{"formula": "trirutile ZnTa2O6", "case": "carbon-on-oxygen substitution (site 1 of 2), C doping level: 4.17%", "xc": "r2SCAN", "remark": "doubtful: two programs disagree under PBEsol", "maximum site-projected spin moment [μ_B]": 1.020}